Calculated properties

α-quartz SiO2, defect pair of a Zr atom occupying a Si lattice site and a S atom occupying an O lattice site, charge -1, spin 1/2, about C1 symmetry, nucleus: S with 1 Si at 2.02 Å and 1 Zr at 2.47 Å, part of the defect, 2.47 Å from the atom with the most spin; DD-PBE0 on HSE06 geometries (remark: the isotropic part lacks core polarization); isotropic ³³S hyperfine constant: -5.29 MHz; b(³³S) [A∥ = a + 2b]: 4.66 MHz